Q: What does PBE give for NdMg₃ (P6₃/mmc, no. 194)?
A: The calculated density is 3.39 g cm⁻³, the energy above the lowest-energy combination of other phases is 52 meV per atom and the DOS at the Fermi level is 1.06 per eV per atom.

Task: estimate the PBE result for Sr₂ZnBi₂ (Ibam, no. 72).
Answer: calculated density 6.36 g cm⁻³, energy above the lowest-energy combination of other phases -15 meV per atom, cohesive energy 2.58 eV/atom and DOS at the Fermi level 0.076 per eV per atom

Experiment gives Ge2Sb2Te5 (phase not stated) a density of 6.15 g/cm³ (approximate).
Q: What does rev-vdW-DF2 give for Ge₂Sb₂Te₅ (P3m1, no. 156)?
A: The calculated density is 6.23 g cm⁻³.

Q: What does r2SCAN give for WRe₂Ni (Cmcm, no. 63)?
A: The calculated density is 18.34 g cm⁻³, the energy above the lowest-energy combination of other phases is 72 meV per atom, the cohesive energy is 6.94 eV/atom and the DOS at the Fermi level is 0.75 per eV per atom.

Q: What does PBE give for Pb₂S₄O₆(SO₄) (C2, no. 5)?
A: The calculated density is 4.09 g cm⁻³, the energy above the lowest-energy combination of other phases is 47 meV per atom and the cohesive energy is 4.24 eV/atom.

Q: What does PBE give for Cs₃Tl₃Bi₂ (Cmcm, no. 63)?
A: The calculated density is 5.70 g cm⁻³, the energy above the lowest-energy combination of other phases is -42 meV per atom and the cohesive energy is 1.94 eV/atom.

Task: estimate the r2SCAN result for LiBaSb (P6₃/mmc, no. 194).
Answer: calculated density 4.58 g cm⁻³ and cohesive energy 3.20 eV/atom

Task: estimate the r²SCAN+rVV10 result for Pb3EuS4 (Cmmm).
Answer: calculated density 7.17 g cm⁻³, energy above the lowest-energy combination of other phases 7 meV per atom, cohesive energy 4.12 eV/atom and DOS at the Fermi level 0.11 per eV per atom

Measurements on CdGa2O4 (Fd-3m) find a density of 6.62 g/cm³ (spinel, X-ray density).
Task: estimate the r2SCAN result for spinel CdGa₂O₄.
Answer: calculated density 6.57 g cm⁻³, energy above the lowest-energy combination of other phases -12 meV per atom and cohesive energy 4.45 eV/atom

Task: estimate the PBE result for BaUN₂ (P6₃/mmc, no. 194).
Answer: calculated density 9.37 g cm⁻³, cohesive energy 5.72 eV/atom and DOS at the Fermi level 1.32 per eV per atom

Q: What does r2SCAN give for (H3O)Cs2(HSO4)(SO4)·H2O (P1)?
A: The calculated density is 2.36 g cm⁻³, the energy above the lowest-energy combination of other phases is 19 meV per atom and the cohesive energy is 3.95 eV/atom.

Task: estimate the r2SCAN result for Ca₂MnGe₂ (C2/m, no. 12).
Answer: calculated density 4.14 g cm⁻³, energy above the lowest-energy combination of other phases 50 meV per atom, cohesive energy 3.66 eV/atom and DOS at the Fermi level 0.24 per eV per atom

Task: estimate the r2SCAN result for BaSr₂MgSi₂O₈ (P3̄m1, no. 164).
Answer: calculated density 4.71 g cm⁻³, energy above the lowest-energy combination of other phases -16 meV per atom and cohesive energy 6.08 eV/atom

Task: estimate the r2SCAN result for La3U2Pt2In4 (Pbam).
Answer: calculated density 9.81 g cm⁻³, energy above the lowest-energy combination of other phases 60 meV per atom, cohesive energy 4.70 eV/atom and DOS at the Fermi level 0.72 per eV per atom

Task: estimate the r2SCAN result for TaON (I41md).
Answer: calculated density 8.93 g cm⁻³, energy above the lowest-energy combination of other phases 74 meV per atom and cohesive energy 7.30 eV/atom

Task: estimate the r2SCAN result for ZnReCl₆ (Fm3̄m, no. 225).
Answer: calculated density 3.47 g cm⁻³, energy above the lowest-energy combination of other phases 228 meV per atom and cohesive energy 2.91 eV/atom

Task: estimate the r2SCAN result for Hf₅NiSb₃ (P6₃/mcm, no. 193).
Answer: calculated density 12.17 g cm⁻³, cohesive energy 5.48 eV/atom and DOS at the Fermi level 0.60 per eV per atom

Task: estimate the r²SCAN+rVV10 result for CsAgAu2Te2 (Cccm).
Answer: calculated density 7.86 g cm⁻³ and cohesive energy 3.17 eV/atom

Task: estimate the r2SCAN result for Ba2Mg15Pd2 (R-3m).
Answer: calculated density 3.00 g cm⁻³, energy above the lowest-energy combination of other phases 121 meV per atom, cohesive energy 2.10 eV/atom and DOS at the Fermi level 0.45 per eV per atom

Task: estimate the PBE result for Li₂SnTeO₆ (Pnn2, no. 34).
Answer: calculated density 5.18 g cm⁻³, energy above the lowest-energy combination of other phases -4 meV per atom and cohesive energy 4.31 eV/atom

Task: estimate the PBE result for Cr₆GeSe (Pm3̄, no. 200).
Answer: calculated density 8.00 g cm⁻³, energy above the lowest-energy combination of other phases 221 meV per atom, cohesive energy 3.83 eV/atom and DOS at the Fermi level 0.82 per eV per atom

Q: What does r2SCAN give for Ti₄WC₅ (R3̄m, no. 166)?
A: The calculated density is 7.11 g cm⁻³, the energy above the lowest-energy combination of other phases is 45 meV per atom, the cohesive energy is 7.27 eV/atom and the DOS at the Fermi level is 0.20 per eV per atom.

Q: What does r²SCAN+rVV10 give for Ca₂Eu₃Br₄F₆ (I4mm, no. 107)?
A: The calculated density is 5.61 g cm⁻³, the energy above the lowest-energy combination of other phases is 16 meV per atom and the cohesive energy is 5.03 eV/atom.

Task: estimate the r²SCAN+U result for Sr₂FeRuO₆ (P4/mbm, no. 127).
Answer: calculated density 5.90 g cm⁻³, energy above the lowest-energy combination of other phases 38 meV per atom and DOS at the Fermi level 0.10 per eV per atom